Simulation summary

r2SCAN+rVV10 gives the reaction SiH2CH3* + H* → SiH2* + CH4(g) (elimination from an adsorbed fragment; the group's CH3 leaves with the other site's H) at two bonded surface atoms (Ge-SiH2CH3 and Ge-H) on silicon (110) passivated with hydrogen except at the sites involved (calculated in a cell of 1.25 square nanometers) a saddle-point distance R(C···H) of the bond formed in the reaction of 1.26 Å, a saddle-point distance R(Si···C) of the bond broken in the reaction of 2.14 Å, a saddle-point distance R(Ge···H) of the bond broken in the reaction of 2.05 Å and a lower bound on the magnitude of the unstable-mode frequency at the transition state of 634 cm-1.
LDA gives wurtzite Al0.67Sc0.33N with Si on 4.17% of the cation sites and C on 4.17% of the anion sites (stress-free, one quasi-random Al30Sc16Si2C2N46 cell, single domain) (remark: the same calculation in r2SCAN+rVV10 missed its lab check) a piezoelectric tensor component d33 of 27.6 pm/V, a piezoelectric tensor component d31 of -9.8 pm/V, a piezoelectric tensor component d15 of -2.5 pm/V and a d33,f of a substrate-clamped film along the c axis of 14.11 pm/V.
CCSD(T)//ωB97X-D3(BJ) gives the gas-phase dissociative ionization e⁻ + SiCl2(OMe) → SiCl(OMe) + Cl⁺ + 2 e⁻ (remark: not checked against measurements) a thermochemical threshold E_th(0 K) of 15.53 eV.
r2SCAN+rVV10 gives the removal of one surface atom as Pt(g) on initially clean Pt(111) after adsorption of 1.2 O atoms per nm² (simulation cell with a 0.80 nm² cross-section parallel to the surface) (remark: not checked against measurements; an upper bound; r2SCAN+rVV10's magnetism here may be an artefact) an energy of removal at the most favourable site found, using surface ligands where any are needed of 7.26 eV.
RPBE-D3//r2SCAN+rVV10 predicts that Ti(OEt)4 adsorbed on hydroxylated α-Al2O3(0001), with 15.3 bridging OH per nm² (molecular adsorption, coverage 0.73 nm⁻²) (remark: not checked against measurements; counts from the monomer, though the vapour can be largely dimers) has an adsorption energy (negative if bound) of -1.53 eV.
a collision-limit estimate on ωB97M(2)//PBE0-D3(BJ) predicts that the gas-phase reaction CuCp → Cu + Cp (remark: not checked against measurements) has a log10 of an upper bound on the high-pressure rate constant in s⁻¹ at 200 °C of -10.3, a log10 of an upper bound on the high-pressure rate constant in s⁻¹ at 300 °C of -5.5 and a log10 of an upper bound on the high-pressure rate constant in s⁻¹ at 400 °C of -2.1.
HSE06 on r2SCAN geometries gives a Ga atom (bonded to 4 O; to 5 O without the defect; 2.35 Å from the defect) at an O vacancy holding one H (charge +1; as H on metal; the missing O was bonded to 2 In and 2 Ga; nearest metals Ga at 1.8 Å, In at 2.1 Å, Ga at 2.3 Å, In at 2.5 Å and In at 3.6 Å) in amorphous InGaZnO4 quenched at 270 K/ps (remark: such values missed their lab check; a learned potential made the glass) a quadrupole interaction constant C_Q of the ⁷¹Ga nucleus of -14.5 MHz.
scalar-relativistic PBE0 gives an isolated pair of neutral Ca and Ir atoms (lowest electronic state found, head-on collision, by centre-of-mass energy) (remark: not checked against measurements; lacks spin-orbit coupling, which matters here) a minimum internuclear distance at a collision energy of 1 eV of 1.712 Å, a minimum internuclear distance at a collision energy of 3 eV of 1.633 Å, a minimum internuclear distance at a collision energy of 10 eV of 1.485 Å, a minimum internuclear distance at a collision energy of 30 eV of 1.303 Å and a minimum internuclear distance at a collision energy of 100 eV of 1.066 Å.
transition-state theory with Eckart tunneling on PBE0-D3(BJ)//ωB97X-D3(BJ) predicts that the gas-phase reaction CH3CH2OH + cyclo[OSiH2OSiH2OSiH2OSiH2] → CH3CH2OSiH2OSiH2OSiH2OSiH2OH (second reactant: a molecular model of a siloxane ring of four Si; surface modeled: silica) (remark: not checked against measurements) has a log10 k at 100 °C (high-pressure limit, k in cm³ molecule⁻¹ s⁻¹) of -27.1, a log10 k at 200 °C (high-pressure limit, k in cm³ molecule⁻¹ s⁻¹) of -24.6, a log10 k at 300 °C (high-pressure limit, k in cm³ molecule⁻¹ s⁻¹) of -22.9 and a log10 k at 400 °C (high-pressure limit, k in cm³ molecule⁻¹ s⁻¹) of -21.7.
GGA-PBEsol gives silicon-doped wurtzite AlN (6.25% of the cation sites) with 2.08% compensating cation vacancies ((0001) film, biaxial strain ε = +2%, one Al44Si3N48 quasirandom cell, no domain walls) (remark: not checked against measurements) a stiffness coefficient C11 of 334 GPa, a stiffness coefficient C12 of 105 GPa, a stiffness coefficient C13 of 101 GPa, a stiffness coefficient C33 of 286 GPa and a stiffness coefficient C44 of 115 GPa.
r2SCAN-D4//ωB97X-D3(BJ) predicts that the reaction AlHI2(g) → AlI2(g) + H(g) (remark: not checked against measurements) has a bond dissociation energy at 0 K of 3.21 eV.
B2GP-PLYP-D3(BJ)//ωB97X-D3(BJ) gives the gas-phase dissociative electron attachment e⁻ + Ta(NEt)I3 → TaI3 + NEt⁻ (remark: not checked against measurements; a ground state's spin is unsure) a thermochemical threshold E_th(0 K) of 6.56 eV.
HSE predicts that N on O's site in amorphous Ga-Zn oxide (Ga:Zn = 1:1) (at an O site originally bonded to Ga at 1.80 Å, Zn at 1.85 Å, Zn at 1.96 Å) (remark: a learned potential made the glass; not checked against measurements, and a related check on crystals missed; one site in one model) has a trap level E_t − E_v (1+/1-) of 1.83 eV.
r²SCAN gives Pd at the (10-12)[1-210] symmetric tilt grain boundary in hcp Ru (one solute atom per 0.69 nm²) (remark: only its sign was checked against measurements) a Rice-Wang change in work of separation per solute atom, solute left in its as-cleaved position (negative if embrittling) of -0.20 eV and a solute-induced change in work of separation, without solute migration to a more stable surface site of -0.05 J m⁻².
r2SCAN+rVV10 on rescaled r2SCAN geometries predicts that the He–vacancy complex in cubic Rh (Fm-3m) (He atmosphere, P = 1 bar, vacancy fraction at its equilibrium value, no compounds assumed to form) (remark: not checked against measurements) has a base-10 logarithm of the solid solubility of helium at 100 °C in atoms per matrix atom of -53.8, a base-10 logarithm of the solid solubility of helium at 400 °C in atoms per matrix atom of -32.5 and a base-10 logarithm of the solid solubility of helium at 800 °C in atoms per matrix atom of -22.6.
rev-vdW-DF2 predicts that the cyclo-CH(CH3)CH2CH2CH2CH2 adsorption structure on Ir(211) (remark: this method missed its lab check on binding energies) has a ΔG_ads (harmonic approximation, 200 °C, 10 Pa) of 0.31 eV, a ΔG_ads (harmonic approximation, 300 °C, 10 Pa) of 0.57 eV and a ΔG_ads (harmonic approximation, 400 °C, 10 Pa) of 0.82 eV.
harmonic transition-state theory on r2SCAN+rVV10//rev-vdW-DF2 predicts that the dissociation of adsorbed CH2C(CH)C(CH2)CH2 into adsorbed CH2C(CH2)C(CH)CH and adsorbed H on the Ru/Si-terminated (110) surface of CsCl-type RuSi (remark: the same calculation in rev-vdW-DF2 missed its lab check on barriers; the surface itself rearranges) has a log10 of the reverse rate coefficient in s⁻¹ per surface site at 300 °C, for unit coverages of the reacting species of 7.4.
HSE06 + one-dimensional multiphonon theory gives a nearest-neighbor H_i–N_i pair in monoclinic HfO2 (μ_tot(q = +2) = 0 μB, μ_tot(q = +1) = 1 μB, q = +2 in a metastable atomic configuration) (remark: one charge is never the lowest (negative U); one vibration describes it poorly; from an extrapolated curve; other routes probably dominate; such values missed their lab check badly, and real capture can be far faster) an electron-capture cross section of the +2 charge state at room temperature, direct multiphonon process of 5e-16 cm², an electron-capture cross section of the +2 charge state at 150 K, direct multiphonon process of 5.4e-16 cm², an electron-capture cross section of the +2 charge state at 450 K, direct multiphonon process of 5.4e-16 cm², a direct multiphonon rate coefficient for electron capture at room temperature into the defect with initial charge q = +2 of 4.7e-09 cm³/s and an E_a of the electron capture cross section around 300 K, defect initially in charge state +2 of 0.01 eV.
ωB97M-V//PBE0-D3(BJ) gives the gas-phase reaction Fe(dmap)3 → Fe(dmap)2 + dmap (dmap: 1-dimethylamino-2-propoxo) (remark: not checked against measurements; a ground state's spin is unsure) a BDE_298 of 256.4 kJ/mol, a reaction free energy at 298 K and 1 bar of 190 kJ/mol, a reaction free energy at 500 K and 1 bar of 144 kJ/mol and a reaction free energy at 700 K and 1 bar of 97 kJ/mol.
GGA-PBEsol predicts that the band of the Mo-Cl stretch of Cl bonded to Mo (mixed with the skeletal bend at Si bonded to four O; skeletal bend at Mo bonded to four Cl and two O; 2 modes per cell) at the reacting site before the step O-H* + O-MoCl4* → (O)2MoCl3* + HCl (earlier: MoCl5 binds at O-H and loses Cl as HCl) on a-SiO2 (4.1 OH/nm²) (cell covering 1.5 square nanometres) (remark: not checked against measurements; one small patch, and a learned potential made the glass; less sure, as it couples to atoms that were held) has a per-cell infrared absorption intensity for light polarized normal to the surface of 50 km/mol.
DD-RSH-CAM gives the point defect Cu_i in tetragonal ZrO2 (remark: a further charge may be stable; a lower state may be missing; this method missed its lab check) a maximum stable charge state of 3 e and a minimum stable charge state of -1 e.
ωB97M-V/SMD//B3LYP-D4 with 12 explicit outer waters plus a DLPNO-CCSD(T) correction found without them predicts that the reaction [Hf(HPO4)(OH)2(H2O)3](aq) ⇌ [Hf(HPO4)(OH)3(H2O)2]⁻(aq) + H⁺(aq) (ligand, in any protonation state: phosphate) (remark: the same calculation in ωB97M-V/SMD missed its lab check; the method's mean absolute error on like measurements is 1.9 log units) has a dissociation constant (pKa, 25 °C) of 4.7.
HSE06 at r2SCAN's lattice gives a nearest-neighbor B_Si–Zn_Si pair in c-Si (charge -1, C3v symmetry, local vibrational mode: the only one, 2-fold degenerate) a harmonic wavenumber for a supercell of 64 lattice sites with single-k-point sampling of 684 cm-1.
LDA predicts that Mg/Ta co-doped tetragonal ZrO2 (P42/nmc) with 3.12% Mg and 6.25% Ta on the cation sites (fully relaxed Zr29Ta2MgO64 supercell, one special quasi-random structure) (remark: not checked against measurements) has an average ion-clamped dielectric constant ε_∞ of 5.57.
HSE06 (partly with r2SCAN force constants) + T-matrix and Boltzmann transport gives the point defect Zn_i in wurtzite AlN (P6_3mc) (charge state +2, free-carrier scattering neglected, defect concentration 1 × 10²⁰ cm⁻³, directionally averaged) (remark: the same calculation in r2SCAN missed its lab check on dopants that give free carriers; the defect's scattering is probably a little low) a lattice thermal conductivity κ_L at room temperature with the defect modeled as a massless force-constant perturbation of 174 W/m-K.
B2GP-PLYP-D3(BJ)//ωB97X-D3(BJ) predicts that the gas-phase dissociative ionization e⁻ + GaCl(NMe3) → GaCl⁺ + NMe3 + 2 e⁻ (remark: not checked against measurements) has a thermochemical threshold E_th(0 K) of 10.48 eV.
r2SCAN+rVV10 predicts that TiO2 in the anatase structure with 1 interstitial Ga accompanying 3 Ga-for-Ti substitution per 16 formula units (energetically preferred among sampled configurations, mechanically free, P1 structure, axes a ≤ b of the anatase parent cell) (remark: not checked against measurements; includes local shifts around the defects) has an average polar displacement of Ti along a of 0.005 Å, a polar displacement parallel to b averaged over titanium sites of 0.010 Å and a c component of the average Ti polar displacement of 0.016 Å.
r²SCAN gives an O atom (bonded to 1 Ga and 2 Zn; 2.89 Å from the defect) at an O vacancy (charge 0; the missing O was bonded to 2 In and 1 Ga; nearest metals Ga at 1.6 Å, In at 1.7 Å, In at 2.2 Å, Zn at 2.7 Å and Ga at 2.7 Å) in amorphous In-Ga-Zn oxide (In:Ga:Zn = 1:3:2) (remark: not checked against measurements; a learned potential made the glass; with the core hole its sign may differ) an initial-state chemical shift of the O 1s binding energy from its mean in the defect-free film of -0.46 eV and an initial-state ΔBE(O 1s) vs. the same atom without the defect of -0.04 eV.
r²SCAN gives the 12 O atoms (those within 4 Å of the defect) at an O vacancy holding one H (charge +1; as H on metal; the missing O was bonded to 2 In and 1 Ga; nearest metals In at 2.1 Å, In at 2.1 Å, Ga at 2.8 Å, Zn at 3.7 Å and Ga at 3.9 Å) in amorphous indium gallium zinc oxide with an atomic ratio of In:Ga:Zn = 2:1:1 (remark: not checked against measurements; a learned potential made the glass; includes a lasting rearrangement of the glass; without the cell's charged background, about 0.2 eV higher per unit of positive charge) an average initial-state O 1s core-level binding energy shift relative to the same atoms in the defect-free structure of 0.04 eV.
rev-vdW-DF2 gives hexagonal cobalt silicide (Co3Si) (P6_3/mmc) a highest phonon wavenumber, LO-TO splitting not included of 371 cm-1, a zero-point vibrational energy (ZPVE) of 0.044 eV per atom and a molar vibrational entropy at 298 K (per mole of formula units) of 98.3 J/(mol K).
HISS predicts that an O-O dimer formed by self-trapped holes (peroxide, defect charge +2) in an amorphous oxide with cation ratio In:Ga:Zn = 3:2:1 (on atoms within a few Å of an O site at the top of the valence band, originally bonded to Ga at 1.80 Å, Zn at 2.03 Å, In at 2.11 Å, Fermi level at the conduction band minimum, against the perfect film) (remark: a learned potential made the glass; not checked against measurements, and a related check on crystals missed; one site in one model) has an E_form, charge state +2 of 4.45 eV.
B2GP-PLYP-D3(BJ)//ωB97X-D3(BJ) predicts that the gas-phase ion-pair formation e⁻ + ZnCl(hfac) → Zn(hfac)⁺ + Cl⁻ + e⁻ (hfac: hexafluoroacetylacetonato) (remark: not checked against measurements) has a thermochemical threshold E_th(0 K) of 8.73 eV.